Computed values

Task: estimate the r²SCAN+rVV10 result for the (111) surface of VPd3 (Pm-3m) (4.4 Å film).
Answer: net magnetic moment μ 0.55 μ_B/atom

Q: What does r²SCAN give for TiVC (110) (No. 122) (7.3 Å film)?
A: The net magnetic moment μ is 0.25 μ_B/atom.

Task: estimate the PBEsol result for MnGa₃ (100) (No. 136) (15.4 Å film).
Answer: net magnetic moment μ 0.22 μ_B/atom

Q: What does r²SCAN give for the (100) surface of Ba2MnO4 (I4/mmm) (9.8 Å film) (remark: not the ground state)?
A: The net magnetic moment μ is 0.46 μ_B/atom.

Q: What does MS0 give for Ba₂CuAgNi₂F₁₂ (No. 5)?
A: The net magnetic moment μ is 0.22 μ_B/atom.

Task: estimate the LDA result for V2TaMoS8 (Imm2).
Answer: net magnetic moment μ 0.12 μ_B/atom

Task: estimate the r²SCAN+rVV10 result for CuCo₂As₂O₈ (001) (No. 2) (12.4 Å film).
Answer: net magnetic moment μ 0.54 μ_B/atom

Task: estimate the HSE06 result for Sc₂Co₃Ga (10-10) (No. 194) (4.3 Å film).
Answer: net magnetic moment μ 0.71 μ_B/atom

Task: estimate the PBEsol result for CmCl₃ (10-10) (No. 176) (12.7 Å film).
Answer: net magnetic moment μ 1.75 μ_B/atom

Task: estimate the LDA result for Co₂Pd₂Ni₃ (No. 44).
Answer: net magnetic moment μ 0.88 μ_B/atom

Q: What does PBEsol give for Rh₄Fe (No. 139)?
A: The net magnetic moment μ is 0.52 μ_B/atom.

Q: What does HSE06 give for the (11-20) surface of InMnVF6 (P312) (5.5 Å film)?
A: The net magnetic moment μ is 0.78 μ_B/atom.

Task: estimate the LDA result for the (110) surface of Co2Pt (I4/mmm) (9.3 Å film).
Answer: net magnetic moment μ 1.27 μ_B/atom

Q: What does r²SCAN give for Fe₂PdNi (100) (No. 139) (3.6 Å film)?
A: The net magnetic moment μ is 1.88 μ_B/atom.

Task: estimate the PBEsol result for the (110) surface of MnFeAs (F-43m) (9.6 Å film) (remark: doubtful).
Answer: net magnetic moment μ 0.62 μ_B/atom

Q: What does r²SCAN give for the (100) surface of Ir2CoNi (I-4m2) (7.2 Å film)?
A: The net magnetic moment μ is 0.79 μ_B/atom.

Task: estimate the LDA result for Co2AlSi (Fm-3m).
Answer: net magnetic moment μ 0.22 μ_B/atom

Q: What does HSE12s give for the (001) surface of TlMnCl3 (Pnma) (21.7 Å film)?
A: The net magnetic moment μ is 1.00 μ_B/atom.

Task: estimate the r²SCAN result for Fe₄Ge (110) (No. 87) (13.1 Å film).
Answer: net magnetic moment μ 2.04 μ_B/atom

Q: What does PBEsol give for Fe2Co3Pd2 (C2/m)?
A: The net magnetic moment μ is 1.59 μ_B/atom.

Q: What does r²SCAN+rVV10 give for the (110) surface of RuFeIrSi (F-43m) (6.2 Å film)?
A: The net magnetic moment μ is 1.04 μ_B/atom.

Task: estimate the PBEsol result for Eu₂PI (11-20) (No. 166) (6.4 Å film).
Answer: net magnetic moment μ 3.50 μ_B/atom

Q: What does r²SCAN give for a freestanding sheet of Co₂TeO₃Cl₂ (No. 11) (1 layer)?
A: The net magnetic moment μ is 0.75 μ_B/atom.

Q: What does SOGGA give for TiVO₄ (010) (No. 44) (9.4 Å film)?
A: The net magnetic moment μ is 0.15 μ_B/atom.